Computed values

Formula & Space group & Theory & Remark & Energy of mixing from RbSe and RbTe in the P-62m structure [meV/atom] \\
\hline
trigonal Rb$_{3}$Te$_{2}$Se & P3, trigonal & revTPSS & doubtful: it includes the strain energy of another functional's geometry & 6.034 \\